Task: estimate the r²SCAN result for Fe on the Si site (Fe_{Si}) in 3C-silicon carbide (space group F-43m) (total magnetization (μB): 3 for q = +1, 4 for q = 0) (remark: a lower electronic state was found; such energies were too low in their lab check).
Answer: vertical emission energy if radiative (electron capture at charge +1) 0.91 eV, vertical photoionization energy (electron release from charge 0) 1.48 eV, vertical emission energy if radiative (hole capture at charge 0) 0.25 eV and vertical photoionization energy (hole release from charge +1) 0.81 eV

Task: estimate the HISS result for vanadium on the Zn site in zinc-blende ZnS (total magnetization (μB): 2 for q = +1, 3 for q = 0) (remark: such values missed their lab check).
Answer: vertical emission energy if radiative (electron capture at charge +1) 1.58 eV, vertical photoionization energy (electron release from charge 0) 2.69 eV, vertical emission energy if radiative (hole capture at charge 0) 1.23 eV and vertical photoionization energy (hole release from charge +1) 2.34 eV

Q: What does r²SCAN give for C on the Si site adjacent to Hf on the Si site (C_{Si}–Hf_{Si}) in β-silicon nitride (space group P6₃/m) (total magnetic moment 1 μB for q = +1 and 0 μB for q = 0, metastable configuration at q = 0) (remark: such energies were too low in their lab check)?
A: The vertical emission energy if radiative (electron capture at charge +1) is 3.58 eV and the vertical photoionization energy (hole release from charge +1) is 1.41 eV.

Task: estimate the HISS result for Sc on the Y site (Sc_{Y}) in cubic yttrium oxide (6-fold O-coordinated Y site, mean distance 2.28 Å, total magnetic moment 0 μB for q = 0 and 1 μB for q = -1) (remark: the host also self-traps holes; such values missed their lab check).
Answer: vertical emission energy if radiative (hole capture at charge -1) 4.70 eV

Q: What does HISS give for C on the O site adjacent to the O vacancy (C_{O}–V_{O}) in monoclinic hafnium oxide (O sites: CN = 4 to Hf, d_avg = 2.20 Å, and CN = 3 to Hf, d_avg = 2.08 Å, M = 1 μB (q = +3), 0 μB (q = +2), metastable at q = +3) (remark: it has rearranged away from the named sites; one charge is never the lowest (negative U); such values missed their lab check)?
A: The vertical emission energy if radiative (electron capture at charge +3) is 2.81 eV and the vertical photoionization energy (electron release from charge +2) is 4.99 eV.

Q: What does HSE give for Tc on the Ti site (Tc_{Ti}) in antiferrodistortive strontium titanate (total magnetization (μB): 1 for q = +2, 2 for q = +1) (remark: depends on the cell's size; may include a distortion of the host itself; such energies were too low in their lab check)?
A: The vertical emission energy if radiative (electron capture at charge +2) is 0.97 eV, the vertical photoionization energy (electron release from charge +1) is 2.81 eV, the vertical emission energy if radiative (hole capture at charge +1) is 0.55 eV and the vertical photoionization energy (hole release from charge +2) is 2.39 eV.

Task: estimate the HISS result for Sc on the Zr site (Sc_{Zr}) in m-zirconia (total magnetization (μB): 1 for q = 0, 0 for q = -1) (remark: the same atoms are lower as another defect; such values missed their lab check).
Answer: vertical emission energy if radiative (electron capture at charge 0) 3.49 eV

Q: What does HSE give for a vacancy of O next to a vacancy of Zr in HfZrO4 (space group Pc) (on the O site with 2 Hf + 1 Zr neighbours at a mean 2.11 Å, net spin 0 μB at charge +2 and 1 μB at charge +1, in a metastable form at charge +2) (remark: a lower electronic state was found; one charge would lose its carrier to a band; such energies were too low in their lab check)?
A: The vertical emission energy if radiative (electron capture at charge +2) is 3.94 eV.

Task: estimate the HSE result for Te on the O site (Te_{O}) in α-alumina (space group R-3c) (total magnetic moment 1 μB for q = +3 and 0 μB for q = +2, metastable configuration at q = +2) (remark: one charge is never the lowest (negative U); such energies were too low in their lab check).
Answer: vertical emission energy if radiative (electron capture at charge +3) 3.01 eV, vertical photoionization energy (electron release from charge +2) 6.02 eV, vertical emission energy if radiative (hole capture at charge +2) 2.09 eV and vertical photoionization energy (hole release from charge +3) 5.11 eV

Task: estimate the r²SCAN result for the Si vacancy adjacent to interstitial H (V_{Si}–Hᵢ) in zinc-blende SiGe (space group F-43m) (atomically ordered alloy, net magnetization 1 μB/cell (q = 0), 2 μB/cell (q = -1)) (remark: the spin is unsure; such energies were too low in their lab check).
Answer: vertical emission energy if radiative (electron capture at charge 0) 0.40 eV, vertical photoionization energy (electron release from charge -1) 0.56 eV, vertical emission energy if radiative (hole capture at charge -1) 0.22 eV and vertical photoionization energy (hole release from charge 0) 0.37 eV

Task: estimate the HISS result for Al on the Ga site adjacent to interstitial F (Al_{Ga}–Fᵢ) in IGZO (space group P2/m) (cation-ordered cell, M = 3 μB at charge +2, M = 2 μB at charge +1) (remark: the same atoms are lower as another defect; such values missed their lab check).
Answer: vertical emission energy if radiative (electron capture at charge +2) 1.93 eV and vertical photoionization energy (hole release from charge +2) 2.12 eV

Task: estimate the r²SCAN result for O on the N site adjacent to the Ga vacancy (O_{N}–V_{Ga}) in wurtzite gallium nitride (space group P6₃mc) (total magnetization (μB): 1 for q = +1, 2 for q = 0) (remark: the spin is unsure; may be a broken-symmetry spin state; such energies were too low in their lab check).
Answer: vertical emission energy if radiative (electron capture at charge +1) 1.78 eV and vertical photoionization energy (hole release from charge +1) 0.59 eV

Q: What does DD-r2SCAN give for a substitutional Ga impurity adjacent to interstitial Ni (Ga_{Si}–Niᵢ) in c-silicon (total magnetization (μB): 1 for q = 0, 0 for q = -1) (remark: such values missed their lab check)?
A: The vertical emission energy if radiative (electron capture at charge 0) is 0.46 eV, the vertical photoionization energy (electron release from charge -1) is 0.66 eV, the vertical emission energy if radiative (hole capture at charge -1) is 0.49 eV and the vertical photoionization energy (hole release from charge 0) is 0.69 eV.

Task: estimate the DD-r2SCAN result for Ag on the Mg site (Ag_{Mg}) in rock-salt magnesium oxide (total magnetization (μB): 1 for q = +2, 2 for q = +1) (remark: such values missed their lab check).
Answer: vertical emission energy if radiative (electron capture at charge +2) 6.18 eV and vertical photoionization energy (hole release from charge +2) 2.44 eV

Task: estimate the HSE result for the O self-interstitial (Oᵢ) in beta-gallium oxide (total magnetic moment 0 μB for q = 0 and 1 μB for q = -1, metastable configuration at q = 0) (remark: one charge is never the lowest (negative U); the host also self-traps holes; such energies were too low in their lab check).
Answer: vertical emission energy if radiative (hole capture at charge -1) 0.73 eV

Task: estimate the DD-r2SCAN result for C on Si's site next to Ge on Si's site in α-quartz SiO2 (space group P3221) (net spin 1 μB at charge -1 and 0 μB at charge -2) (remark: one charge is never the lowest (negative U); the same atoms are lower as another defect; such values missed their lab check).
Answer: vertical emission energy if radiative (electron capture at charge -1) 0.20 eV, vertical photoionization energy (electron release from charge -2) 4.30 eV, vertical emission energy if radiative (hole capture at charge -2) 6.28 eV and vertical photoionization energy (hole release from charge -1) 10.38 eV

Task: estimate the DD-r2SCAN result for a P-on-Ga antisite defect (P_{Ga}) in cubic gallium phosphide (total magnetization (μB): 1 for q = +1, 0 for q = 0) (remark: such values missed their lab check).
Answer: vertical emission energy if radiative (electron capture at charge +1) 0.74 eV and vertical photoionization energy (hole release from charge +1) 1.62 eV

Q: What does r²SCAN give for P on N's site in wurtzite AlN (space group P63mc) (net spin 1 μB at charge +1 and 0 μB at charge 0) (remark: such energies were too low in their lab check)?
A: The vertical emission energy if radiative (electron capture at charge +1) is 3.69 eV and the vertical photoionization energy (hole release from charge +1) is 1.22 eV.

Q: What does HISS give for Mn on the Ti site (Mn_{Ti}) in anatase titanium dioxide (space group I4₁/amd) (total magnetization (μB): 4 for q = -1, 5 for q = -2) (remark: the host also self-traps holes; such values missed their lab check)?
A: The vertical emission energy if radiative (hole capture at charge -2) is 2.12 eV.

Task: estimate the HISS result for Pd on the Ge site (Pd_{Ge}) in rutile germanium dioxide (total magnetization (μB): 0 for q = 0, 1 for q = -1) (remark: such values missed their lab check).
Answer: vertical emission energy if radiative (electron capture at charge 0) 0.54 eV, vertical photoionization energy (electron release from charge -1) 2.93 eV, vertical emission energy if radiative (hole capture at charge -1) 2.10 eV and vertical photoionization energy (hole release from charge 0) 4.50 eV

Q: What does DD-r2SCAN give for Zn on the In site (Zn_{In}) in bixbyite indium oxide (space group Ia-3) (6-fold O-coordinated In site, mean distance 2.19 Å, total magnetic moment 2 μB for q = +1 and 1 μB for q = 0) (remark: the same atoms are lower as another defect; the host also self-traps holes; such values missed their lab check)?
A: The vertical emission energy if radiative (hole capture at charge 0) is 0.19 eV and the vertical photoionization energy (hole release from charge +1) is 2.32 eV.

Q: What does HISS give for the B vacancy (V_{B}) in h-boron nitride (space group P6₃/mmc) (total magnetic moment 1 μB for q = -2 and 0 μB for q = -3, metastable configuration at q = -3) (remark: an unsure charge correction; such values missed their lab check)?
A: The vertical emission energy if radiative (electron capture at charge -2) is 0.33 eV, the vertical photoionization energy (electron release from charge -3) is 1.53 eV, the vertical emission energy if radiative (hole capture at charge -3) is 4.73 eV and the vertical photoionization energy (hole release from charge -2) is 5.93 eV.

Task: estimate the HISS result for Zn on Ga's site next to a vacancy of As in zinc-blende GaAs (space group F-43m) (net spin 1 μB at charge +1 and 0 μB at charge 0, in a metastable form at charge 0) (remark: one charge is never the lowest (negative U); such values missed their lab check).
Answer: vertical emission energy if radiative (electron capture at charge +1) 0.61 eV and vertical photoionization energy (hole release from charge +1) 1.11 eV

Q: What does DD-r2SCAN give for Sn on La's site in hexagonal La2O3 (space group P-3m1) (net spin 0 μB at charge +1 and 1 μB at charge 0, in a metastable form at charge 0) (remark: one charge is never the lowest (negative U); the host also self-traps holes; such values missed their lab check)?
A: The vertical emission energy if radiative (hole capture at charge 0) is 1.69 eV.